Simulation summary

Compound	Space group	Case	Theory	Remark	Result
ordered Hf$_{0.5}$Zr$_{0.5}$O$_2$	Pc, no. 7	pair made of a fluorine substitutional on oxygen and a magnesium substitutional on hafnium (F$_{\mathrm{O}}$–Mg$_{\mathrm{Hf}}$), polar orthorhombic phase, Hf and Zr in alternate (001) planes, charge 0, spin 1/2, on the O site with 1 Hf and 2 Zr at a mean 2.11 Å, about C1 symmetry, nucleus: F with 2 Zr at 2.11 to 2.25 Å and 1 Mg at 2.28 Å, part of the defect, 3.03 Å from the atom with the most spin	HSE	this charge is never the stable one	net spin on the atom (in its Voronoi cell) 0.001 electrons; net p spin on the atom (in its PAW sphere) 0.001 electrons
4H-silicon carbide	-	pair made of a magnesium substitutional on silicon and interstitial fluorine (Mg$_{\mathrm{Si}}$–F$_{\mathrm{i}}$), 4H polytype, charge 0, spin 1/2, on the quasi-cubic site of Si, about Cs symmetry, nucleus: Si with 4 C at 1.85 to 1.90 Å, 1.85 Å from the atom with the most spin, mean of 2 alike	DD-PBE0 on HSE06 geometries	-	net spin on the atom (in its Voronoi cell) 0.001 electrons
monoclinic zirconia	-	pair made of a calcium substitutional on zirconium and a fluorine substitutional on oxygen (Ca$_{\mathrm{Zr}}$–F$_{\mathrm{O}}$), charge 0, spin 1/2, on the O site with 3 Zr at a mean 2.09 Å, about C1 symmetry, nucleus: Zr with 7 O at 2.05 to 2.30 Å, 4.03 Å from the atom with the most spin	r²SCAN on HSE06 geometries	this charge is never the stable one	net spin on the atom (in its Voronoi cell) 0.006 electrons
cubic gallium phosphide	-	niobium substitutional on gallium (Nb$_{\mathrm{Ga}}$), charge +1, spin 1/2, about D2d symmetry, nucleus: Ga with 4 P at 2.35 to 2.41 Å, 3.88 Å from the atom with the most spin, mean of 4 alike	HSE	-	net spin on the atom (in its Voronoi cell) -0.001 electrons; net p spin on the atom (in its PAW sphere) -0.002 electrons; net d spin on the atom (in its PAW sphere) -0.001 electrons